Q: What does r2SCAN+rVV10 give for a parallel bilayer of Bi2Se3 in AbCaB CaBcA stacking (sites lettered from the bottom, anions in capitals)?
A: The vertical separation between the closest atomic planes of neighboring layers is 2.822 angstrom, the interlayer shear phonon frequency with the layers treated as rigid is 12.5 cm⁻¹ and the interlayer breathing frequency ω_LB in the rigid-layer model is 18.0 cm⁻¹.

Q: What does DFT (LDA) give for a parallel bilayer of CdI₂-type ZnBr₂ on HfSe₂, strained to a common lattice, AbC AbC stacked (stacking written from the bottom layer up, anion sites capitalized, lattice mismatch fully accommodated by strain) (remark: not checked against measurements)?
A: The vertical separation between the closest atomic planes of neighboring layers is 3.012 angstrom, the electrostatic potential offset between vacuum plateaus (top minus bottom) is 134.2 mV, the interlayer shear phonon frequency with the layers treated as rigid is 15.5 cm⁻¹ and the interlayer breathing frequency ω_LB in the rigid-layer model is 29.6 cm⁻¹.

Q: What does rev-vdW-DF2 give for a bilayer of GaSe-type Ga2SeTe (Se-Ga-Ga-Te from the bottom) in AbbA BccB stacking (site order: bottom to top, uppercase = anion) (remark: not checked against measurements; sensitive to the choice of valence shells)?
A: The vertical separation between the closest atomic planes of neighboring layers is 3.280 angstrom.

Q: What does r2SCAN+rVV10 give for a bilayer of α-In2Se3-type Al2Te3 (fourfold side down) on α-In2Se3-type Al2Te3 (fourfold side up) in AcBbA BaAcB stacking (sites lettered from the bottom, anions in capitals) (remark: not checked against measurements)?
A: The vertical separation between the closest atomic planes of neighboring layers is 3.618 angstrom, the interlayer shear phonon frequency with the layers treated as rigid is 10.7 cm⁻¹ and the interlayer breathing frequency ω_LB in the rigid-layer model is 20.7 cm⁻¹.